DFT results

When a $\mathrm{Zr_{C}}$ center in 4H-SiC (4H, C(k) site, charge state +1, 1 unpaired electron, off-center Zr, free-carrier scattering neglected, defect concentration 1×10²⁰ cm⁻³, directionally averaged) is calculated with HSE06 (partly with r2SCAN force constants) + T-matrix and Boltzmann transport (remark: the same calculation in r2SCAN missed its lab check on dopants that give free carriers; the defect's scattering is probably a little low; leaves out scattering by the defect's spin or reorientation; from a small supercell, whose images affect the defect strongly), the lattice thermal conductivity at 300 K with defect scattering from force-constant changes only is 217 W/(m·K). We ran HSE06 (partly with r2SCAN force constants) + T-matrix and Boltzmann transport on a $\mathrm{Cr_{Si}}$ center in beta-Si$_{3}$N$_{4}$ (1×10^20 uncharged defects per cm³, each with 2 unpaired electrons, mean over directions) (remark: the same calculation in r2SCAN missed its lab check; leaves out scattering by the defect's spin or reorientation; this method makes the pure crystal's conductivity far too high) and found that its lattice thermal conductivity at 300 K with defect scattering from the mass difference only is 159 W/(m·K) and its lattice thermal conductivity at 300 K with defect scattering from force-constant changes only is 135 W/(m·K). We ran r2SCAN + T-matrix and Boltzmann transport on P on B's site in cubic BAs (F-43m) (charge +2, no free-carrier scattering, 1e20 defects/cm³) (remark: this method missed its lab check on dopants that give free carriers) and found that its lattice thermal conductivity at 300 K with defect scattering from the mass difference only is 751 W/(m·K) and its lattice thermal conductivity at 300 K with defect scattering from force-constant changes only is 318 W/(m·K). We ran PBEsol (partly with r2SCAN force constants) + T-matrix and Boltzmann transport on Na on C's site in C (Fd-3m) (neutral, 3 unpaired electrons) (remark: the same calculation in r2SCAN missed its lab check; leaves out scattering by the defect's spin or reorientation; from a small supercell, whose images affect the defect strongly; rough, as a distortion around the defect is nearly unstable) and found that its phononic thermal conductivity at 300 K with 1 × 10¹⁷ defects per cubic centimeter is 2300 W/(m·K), its lattice thermal conductivity (LTC) with 1 × 10^18 defects/cm^3 at T = 300 K is 2180 W/(m·K), its lattice thermal conductivity at 300 K for a defect concentration of 1 × 10¹⁹ cm⁻³ is 1540 W/(m·K) and its κ$_{L}$ at 300 K with 1 × 10²⁰ defects/cm³ is 529 W/(m·K). We ran r2SCAN + T-matrix and Boltzmann transport on a $\mathrm{Pb_{Ga}}$ center in GaAs ([defect] = 1×10²⁰ cm⁻³, q = +1, ignoring scattering from mobile carriers) (remark: this method missed its lab check on dopants that give free carriers) and found that its lattice thermal conductivity at 300 K with defect scattering from the mass difference only is 25.0 W/(m·K). We ran PBEsol (partly with r2SCAN force constants) + T-matrix and Boltzmann transport on a $\mathrm{Mg_{i}}$ center in alpha-Al$_{2}$O$_{3}$ (R$\bar{3}$c, #167) (defect charge +2, conc. 1E20 cm-3, w/o free-carrier scattering, directional avg.) (remark: the same calculation in r2SCAN missed its lab check on dopants that give free carriers; the defect's scattering is probably a little low) and found that its κ$_{L}$ (300 K, boundary MFP 20 nm) is 10.4 W/(m·K), its κ$_{L}$ (300 K, boundary MFP 100 nm) is 16.8 W/(m·K) and its κ$_{L}$ (300 K, boundary MFP 1000 nm) is 25.0 W/(m·K). We ran HSE06 (partly with r2SCAN force constants) + T-matrix and Boltzmann transport on Zr on Si's site in diamond cubic Si (Fd-3m) (neutral, Zr relaxed off the site, 1e20 defects/cm³) (remark: the same calculation in r2SCAN missed its lab check; from a small supercell, whose images affect the defect strongly) and found that its lattice thermal conductivity at 300 K with defect scattering from the mass difference only is 94.6 W/(m·K) and its lattice thermal conductivity at 300 K with defect scattering from force-constant changes only is 81.9 W/(m·K). When a $\mathrm{Fe_{i}}$ center in AlN (1×10^20 uncharged defects per cm³, each with 2 unpaired electrons, mean over directions) is calculated with PBEsol (partly with r2SCAN force constants) + T-matrix and Boltzmann transport (remark: the same calculation in r2SCAN missed its lab check; leaves out scattering by the defect's spin or reorientation), the κ$_{lat}$ at 300 K with defect-induced IFC changes alone (defect mass set to zero) is 156 W/(m·K). We ran HSE06 (partly with r2SCAN force constants) + T-matrix and Boltzmann transport on a $\mathrm{Li_{i}}$ center in c-BN ([defect] = 1×10²⁰ cm⁻³, q = +1, ignoring scattering from mobile carriers) (remark: the same calculation in r2SCAN missed its lab check on dopants that give free carriers; the defect's scattering is probably a little low) and found that its κ$_{lat}$ at 300 K with defect-induced IFC changes alone (defect mass set to zero) is 722 W/(m·K). We ran PBEsol (partly with r2SCAN force constants) + T-matrix and Boltzmann transport on P on Hf's site in monoclinic HfO2 (P21/c) (charge +1, P relaxed off the site, no free-carrier scattering, 1e20 defects/cm³, axes a < b < c) (remark: the same calculation in r2SCAN missed its lab check on dopants that give free carriers; the defect's scattering is probably a little low; the host's anharmonic force constants fit less well than usual) and found that its κ$_{L}$ along a at 300 K is 8.78 W/(m·K), its lattice contribution to the thermal conductivity along [010] at 300 K is 9.84 W/(m·K) and its lattice thermal conductivity κ$_{L}$ along c* at 300 K is 7.84 W/(m·K). When interstitial H in MgO (Fm-3m) (charge +1, no free-carrier scattering, 1e20 defects/cm³) is calculated with HSE06 (partly with r2SCAN force constants) + T-matrix and Boltzmann transport (remark: the same calculation in r2SCAN missed its lab check on dopants that give free carriers; the defect's scattering is probably a little low), the κ$_{lat}$ at 300 K with defect-induced IFC changes alone (defect mass set to zero) is 43.9 W/(m·K). We ran HSE06 (partly with r2SCAN force constants) + T-matrix and Boltzmann transport on Si on Be's site in wurtzite BeO (P63mc) (charge +2, no free-carrier scattering, 1e20 defects/cm³, averaged over directions) (remark: the same calculation in r2SCAN missed its lab check on dopants that give free carriers) and found that its lattice thermal conductivity at 300 K with defect scattering from the mass difference only is 245 W/(m·K). When a $\mathrm{Li_{i}}$ center in ZnO (defect charge +1, conc. 1E20 cm-3, w/o free-carrier scattering, directional avg.) is calculated with r2SCAN + T-matrix and Boltzmann transport (remark: this method missed its lab check on dopants that give free carriers; the defect's scattering is probably a little low), the κ$_{L}$ (300 K, boundary MFP 20 nm) is 9.16 W/(m·K), the κ$_{L}$ (300 K, boundary MFP 100 nm) is 16.8 W/(m·K) and the κ$_{L}$ (300 K, boundary MFP 1000 nm) is 27.0 W/(m·K). We ran r2SCAN + T-matrix and Boltzmann transport on a $\mathrm{O_{P}}$ center in InP ([defect] = 1×10²⁰ cm⁻³, q = +1, ignoring scattering from mobile carriers) (remark: this method missed its lab check on dopants that give free carriers; the change in the bonds probably reaches beyond the atoms calculated) and found that its lattice thermal conductivity at 300 K with defect scattering from the mass difference only is 61.8 W/(m·K). We ran HSE06 (partly with r2SCAN force constants) + T-matrix and Boltzmann transport on a $\mathrm{Br_{Ge}}$ center in Ge (+1 charge state, excluding phonon scattering by free carriers) (remark: the same calculation in r2SCAN missed its lab check on dopants that give free carriers; rough, as its electronic state depends on the k-points; rough, as an atom is too loosely held to be harmonic) and found that its phononic thermal conductivity at 300 K with 1 × 10¹⁷ defects per cubic centimeter is 66.3 W/(m·K), its lattice thermal conductivity (LTC) with 1 × 10^18 defects/cm^3 at T = 300 K is 64.5 W/(m·K), its lattice thermal conductivity at 300 K for a defect concentration of 1 × 10¹⁹ cm⁻³ is 54.5 W/(m·K), its κ$_{L}$ at 300 K with 1 × 10²⁰ defects/cm³ is 30.8 W/(m·K) and its lattice thermal conductivity κ$_{L}$ (300 K, 1e21 defects/cm³) is 10.9 W/(m·K). We ran PBEsol (partly with r2SCAN force constants) + T-matrix and Boltzmann transport on a $\mathrm{S_{O}}$ center in bixbyite In$_{2}$O$_{3}$ (charge q = 0, n$_{def}$ = 1×10²⁰ cm⁻³) (remark: the same calculation in r2SCAN missed its lab check) and found that its κ$_{L}$ (300 K, boundary MFP 20 nm) is 3.34 W/(m·K), its κ$_{L}$ (300 K, boundary MFP 100 nm) is 5.45 W/(m·K) and its κ$_{L}$ (300 K, boundary MFP 1000 nm) is 9.12 W/(m·K).